First-principles data

| Formula | Space group | Method | V/N [A^3/atom] |
|---|---|---|---|
| As₄CuZr₂ | P4̄m2, tetragonal | PBEsol | 18.0 |